PBE0-D3(BJ) on r2SCAN+rVV10 geometries run on Si₄O₅N₂ with an amorphous structure, reaction Si-N + NH3 → Si-NH2 + H-N of one molecule with one Si-N bond, cleavage of one 1.81 Å bond selected for a low-lying TS, attacked Si coordinated to 2 O and 2 N, departing N to 3 Si at 86° and 150° relative to the cleaved bond (remark: barely checked against measurements; a learned potential made the glass; other bonds change too; probably about 0.2 eV too low, to judge by coupled cluster on molecules; includes the molecule's move from another atom, where it may react more easily) finished: activation energy relative to the molecule's lowest-energy state next to the bond = 1.06 eV